{"compound": "orthorhombic B4 Cu2 Mn1", "space_group": "#71", "method": "DFT-PBEsol", "lowest zone-centre optic mode frequency (negative when imaginary) [1/cm]": 117.2}
{"compound": "tetragonal Sc1 Te1 Y1", "space_group": "#129", "method": "PET-MAD-S 1.6 (machine-learned potential)", "lowest zone-centre optic mode frequency (negative when imaginary) [1/cm]": 76.95}
{"compound": "rhombohedral C5 Ta2 Ti1 W2", "space_group": "#160", "method": "SevenNet-l3i5 (machine-learned potential)", "lowest zone-centre optic mode frequency (negative when imaginary) [1/cm]": 54.34}
{"compound": "tetragonal Cr3 Nb2", "space_group": "#139", "method": "SevenNet-0 (machine-learned potential)", "lowest zone-centre optic mode frequency (negative when imaginary) [1/cm]": 38.19}
{"compound": "GeC", "space_group": "P63/mmc", "method": "DFT (LDA)", "lowest zone-centre optic mode frequency (negative when imaginary) [1/cm]": 27.02}
{"compound": "Mg2Cu", "space_group": "Fm-3m", "system": "on the lattice of Mg2Ni", "method": "DFT-r2SCAN", "lowest zone-centre optic mode frequency (negative when imaginary) [1/cm]": 220.7}
{"compound": "triclinic Cu1 Ni1 Pt2", "space_group": "#2", "method": "EAM (force field)", "lowest zone-centre optic mode frequency (negative when imaginary) [1/cm]": 63.83}
{"compound": "trigonal Pb3 S1 Se2", "space_group": "#164", "system": "+1.5% biaxial strain in the (0001) plane, other dimensions held", "method": "PET-MAD-S 1.6 (machine-learned potential)", "lowest zone-centre optic mode frequency (negative when imaginary) [1/cm]": 26.58}
{"compound": "rhombohedral Al3 Nb2 Zn1", "space_group": "#166", "method": "DFT-HSE06", "lowest zone-centre optic mode frequency (negative when imaginary) [1/cm]": 117.3}
{"compound": "triclinic C8H12O4", "space_group": "#2", "method": "r2SCAN+D3(BJ)", "lowest zone-centre optic mode frequency (negative when imaginary) [1/cm]": 83.77}
{"compound": "Ca2LuPt7P3", "space_group": "I-4m2", "method": "SevenNet-l3i5 (machine-learned potential)", "lowest zone-centre optic mode frequency (negative when imaginary) [1/cm]": 38.40}
{"compound": "tetragonal Ir1 Mn3", "space_group": "#139", "method": "PET-OMat-S (machine-learned potential)", "lowest zone-centre optic mode frequency (negative when imaginary) [1/cm]": 113.7}
{"compound": "orthorhombic Cs2 Pd1 Se2", "space_group": "#71", "method": "PET-OMAD-S (machine-learned potential)", "lowest zone-centre optic mode frequency (negative when imaginary) [1/cm]": 47.45}
{"compound": "triclinic Nb1 Pt14 Ti1", "space_group": "#2", "method": "DFT-PBEsol", "lowest zone-centre optic mode frequency (negative when imaginary) [1/cm]": 78.72}
{"compound": "monoclinic Ga9 Mn3 Y1", "space_group": "#12", "method": "SevenNet-0 (machine-learned potential)", "lowest zone-centre optic mode frequency (negative when imaginary) [1/cm]": 43.83}
{"compound": "rhombohedral Cu1 Er1 O3", "space_group": "#167", "method": "SevenNet-0 (machine-learned potential)", "remark": "not the ground state", "lowest zone-centre optic mode frequency (negative when imaginary) [1/cm]": -122.8}
{"compound": "orthorhombic Ag3 Cu4 Rh1", "space_group": "#25", "method": "PET-OMat-S (machine-learned potential)", "lowest zone-centre optic mode frequency (negative when imaginary) [1/cm]": 86.48}
{"compound": "triclinic C22H18O2", "space_group": "#2", "system": "at 1 GPa", "method": "r2SCAN+D3(BJ)", "lowest zone-centre optic mode frequency (negative when imaginary) [1/cm]": 49.22}
{"compound": "wurtzite zinc monosulfide", "method": "AM05", "lowest zone-centre optic mode frequency (negative when imaginary) [1/cm]": 70.57}
{"compound": "trigonal Al1 Na1 S2", "space_group": "#164", "method": "DFT-PBEsol", "lowest zone-centre optic mode frequency (negative when imaginary) [1/cm]": 135.7}
{"compound": "Au2CdPbS3Te", "space_group": "Cm", "method": "DFT-PBEsol", "remark": "doubtful: the cell's symmetry or starting geometry may have kept it from a lower structure", "lowest zone-centre optic mode frequency (negative when imaginary) [1/cm]": 16.81}
{"compound": "trigonal Fe2 In3", "space_group": "#164", "method": "DFT (LDA)", "lowest zone-centre optic mode frequency (negative when imaginary) [1/cm]": 89.74}
{"compound": "triclinic C2H6N10O2", "space_group": "#2", "method": "r2SCAN+D3(BJ)", "lowest zone-centre optic mode frequency (negative when imaginary) [1/cm]": 65.53}
{"compound": "hexagonal ordered Hg0.5Zn0.5Se", "space_group": "#186", "method": "DFT-r2SCAN", "lowest zone-centre optic mode frequency (negative when imaginary) [1/cm]": 20.65}